According to SevenNet-0 (machine-learned potential), AlNi₄Y (space group P-6m2, #187) (remark: without LO-TO splitting) has a highest-frequency Γ mode without LO–TO splitting of 380 cm^-1.

At the revPBE level, VO₂ (space group I4₁/amd, #141) shows a magnetic moment per atom of 0.33 μ_B/atom.